Calculated properties

At the LDA level, Zn2SeTe (space group P-4m2) (ε_[001] = +3%, uniaxial) shows a calculated direct gap E_g,dir of 0.858 eV. Experiment gives unstrained ZnSe0.5Te0.5 (alloy, F-43m) a band gap of 2.3 eV.